With r²SCAN, we obtain for the (001) surface of Y2Ir intermetallic (space group Pnma) an adsorption energy of N by r2SCAN of -1.62 eV.
With r²SCAN, we obtain for the (110) surface of Ti2TaMo2 intermetallic (space group I4/mmm) (slab: large) an adsorption energy of N by r2SCAN of -3.33 eV, an adsorption energy of O by r2SCAN of -2.99 eV and an adsorption energy of N less that of O by r2SCAN of -0.343 eV.
With r²SCAN, we obtain for the (010) surface of lanthanum manganese silicide (LaMnSi2) (space group Cmcm) (slab: large) an adsorption energy of N by r2SCAN of -1.29 eV.
With r²SCAN, we obtain for the (210) surface of tungsten cobalt boride (WCoB) (space group Pnma) (slab: large) an adsorption energy of N by r2SCAN of -1.40 eV.
With r²SCAN, we obtain for MAX-phase Mo2GaC (0001) an adsorption energy of N by r2SCAN of -1.68 eV, an adsorption energy of O by r2SCAN of -1.56 eV and an adsorption energy of N less that of O by r2SCAN of -0.12 eV.
Calculations on ordered FeGa0.25Al0.75 (110) (space group I4/mmm) (slab: large) with r²SCAN yield an adsorption energy of N by r2SCAN of -0.25 eV, an adsorption energy of O by r2SCAN of -0.98 eV and an adsorption energy of N less that of O by r2SCAN of 0.729 eV.
Calculations on the (001) surface of Co2MnGe (space group Cmcm) (slab: large) with r²SCAN yield an adsorption energy of N by r2SCAN of -0.17 eV, an adsorption energy of O by r2SCAN of -0.30 eV and an adsorption energy of N less that of O by r2SCAN of 0.132 eV.
Calculations on the (0001) surface of ScZr4S8 (space group R-3m) with r²SCAN yield an adsorption energy of N by r2SCAN of 0.33 eV.
With r²SCAN, we obtain for the (011) surface of CaLaNi2 intermetallic (space group Amm2) (slab: large) an adsorption energy of N by r2SCAN of -1.97 eV, an adsorption energy of O by r2SCAN of -2.42 eV and an adsorption energy of N less that of O by r2SCAN of 0.451 eV.
Calculations on hexagonal Ta2N (11-21) (space group P-31m) with r²SCAN yield an adsorption energy of N by r2SCAN of -2.90 eV.
Calculations on the (001) surface of tantalum molybdenum nitride (TaMoN) (space group P4/nmm) with r²SCAN yield an adsorption energy of N by r2SCAN of 1.35 eV.
With r²SCAN, we obtain for the (112) surface of CeThSi4 (space group I-4m2) an adsorption energy of N by r2SCAN of -1.37 eV.
Calculations on the (112) surface of iron cobalt phosphide (FeCoP) (space group Pnma) (slab: large) with r²SCAN yield an adsorption energy of N by r2SCAN of -0.23 eV.
Calculations on the (010) surface of iron boride (FeB) (space group Cmcm) (slab: large) with r²SCAN yield an adsorption energy of N by r2SCAN of -0.34 eV, an adsorption energy of O by r2SCAN of -0.40 eV and an adsorption energy of N less that of O by r2SCAN of 0.061 eV.
With r²SCAN, we obtain for the (100) surface of nickel germanide (NiGe2) (space group Cmce) (slab: large) an adsorption energy of N by r2SCAN of 0.59 eV, an adsorption energy of O by r2SCAN of 0.40 eV and an adsorption energy of N less that of O by r2SCAN of 0.187 eV.
Calculations on the (100) surface of NbTe3 (space group Cmcm) with r²SCAN yield an adsorption energy of N by r2SCAN of -0.15 eV.
With r²SCAN, we obtain for the (001) surface of ZrTa2N (space group P4/nmm) (slab: large) an adsorption energy of N by r2SCAN of 0.92 eV.
Calculations on the (010) surface of technetium nickel phosphide (Tc3NiP4) (space group Pm) (slab: large) with r²SCAN yield an adsorption energy of N by r2SCAN of -0.32 eV, an adsorption energy of O by r2SCAN of -0.04 eV and an adsorption energy of N less that of O by r2SCAN of -0.281 eV.
Calculations on ordered W0.4Mo0.6 (001) (space group I4/mmm) with r²SCAN yield an adsorption energy of N by r2SCAN of -2.40 eV, an adsorption energy of O by r2SCAN of -1.48 eV and an adsorption energy of N less that of O by r2SCAN of -0.921 eV.
With r²SCAN, we obtain for alpha-MoSi2 (001) (space group I4/mmm) (slab: large) an adsorption energy of N by r2SCAN of -0.78 eV, an adsorption energy of O by r2SCAN of -0.31 eV and an adsorption energy of N less that of O by r2SCAN of -0.463 eV.
Calculations on molybdenum aluminum germanide (MoAlGe) (space group Fdd2) (slab: large) with r²SCAN (remark: −1.13 eV and −1.25 eV on other faces) yield an adsorption energy of N by r2SCAN of -1.53 eV.
With r²SCAN, we obtain for TiMo5 intermetallic (space group C2/m) (remark: −2.19 eV and −2.19 eV on other faces) an adsorption energy of N by r2SCAN of -2.52 eV.